{"formula": "InAl₃P₄", "sg": "P-43m, no. 215", "case": "substitutional Ir impurity at the In site, alloy with an ordered atomic arrangement", "xc": "DD-RSH-CAM", "minimum Ir–P interatomic distance in charge state -1 [Å]": 2.34, "off-center displacement of Ir (charge state -1) [Å]": 0.00, "minimum Ir–P interatomic distance in charge state -2 [Å]": 2.32, "off-center displacement of Ir (charge state -2) [Å]": 0.17}